First-principles data

Compound  Space group  Case  Functional  Remark  Result
simple cubic polonium  -  (1 1 1) face, t_film = 11.4 Å  HSE12s  doubtful  density of states N(E) averaged over approximately EF ± 0.2 eV 0.706 states/eV per atom
CoNi₂Si₆  C2/m  (1 0 0) face, t_film = 7.6 Å  r2SCAN  -  density of states N(E) averaged over approximately EF ± 0.2 eV 0.238 states/eV per atom
LuNiAl₂  Cmcm  (1 1 0) face, t_film = 11.1 Å  HSE06  -  density of states N(E) averaged over approximately EF ± 0.2 eV 0.374 states/eV per atom
TiWCr₂N₂  P4mm  (1 1 0) face, t_film = 4.1 Å  HSE06  -  density of states N(E) averaged over approximately EF ± 0.2 eV 0.354 states/eV per atom
RuCo₂Ag  P3m1  (112̄0) face, t_film = 7.9 Å  HSE06  -  density of states N(E) averaged over approximately EF ± 0.2 eV 0.382 states/eV per atom; spin polarization around the Fermi energy -7.63 %; largest on-site spin moment 2.205 Bohr magnetons
AuCu₂  I4/mmm  -  WC  -  density of states N(E) averaged over approximately EF ± 0.2 eV 0.302 states/eV per atom; mean carrier speed at the Fermi energy 10.23 10⁵ m/s
Ti₃Pd₇  C2/m  (1 0 0) face, t_film = 13.7 Å  PBEsol  doubtful: the average over energy may be far from the value at the Fermi level itself, and can even change the other way  density of states N(E) averaged over approximately EF ± 0.2 eV 0.787 states/eV per atom
Pd₂Au₈Ag  C2/m  (1 1 0) face, t_film = 7.8 Å  HSE06  -  density of states N(E) averaged over approximately EF ± 0.2 eV 0.198 states/eV per atom
TaNb₆Mo₂  C2/m  (1 0 0) face, t_film = 19.5 Å  WC  -  density of states N(E) averaged over approximately EF ± 0.2 eV 1.055 states/eV per atom
HfZrTi₂As₂  I4mm  (1 0 0) face, t_film = 5.6 Å  PBEsol  -  density of states N(E) averaged over approximately EF ± 0.2 eV 1.449 states/eV per atom
CrPd₂Au₆  C2/m  (0 1 0) face, t_film = 7.9 Å  HSE06  not the ground state  density of states N(E) averaged over approximately EF ± 0.2 eV 0.237 states/eV per atom; spin polarization around the Fermi energy 22.64 %; largest on-site spin moment 4.234 Bohr magnetons
Au₃Sb₂  R3̄m  (112̄0) face, t_film = 5.9 Å  PBEsol  -  density of states N(E) averaged over approximately EF ± 0.2 eV 0.487 states/eV per atom